With DFT-PBEsol, we obtain for palladium (+2.25% shear, axes [110] and [001]) a λ of 0.351 and a mean free path of electrons at 300 K of 7.593 nm.